DFT results

Compound & Symmetry & Case & Theory & Formation energy [eV/atom] \\
\hline
YZrAsS5 & P21 & - & r2SCAN+rVV10 & -1.45 \\
AlTi3S6 & P-1 & - & r²SCAN & -1.48 \\
intermetallic TaZn3 & Fm-3m & spin polarisation off & r²SCAN & 0.29 \\
copper iridium oxide (Cu2IrO4) & P2/m & - & r²SCAN & -0.63 \\